Computed values

At the revPBE level, FeSe (P63/mmc) (spins ferromagnetic) shows a density of states within about 0.4 eV of the Fermi level of 1.197 states/eV per atom, a spin polarisation near the Fermi level of -48.56 % and a largest spin moment on one atom of 2.556 μB.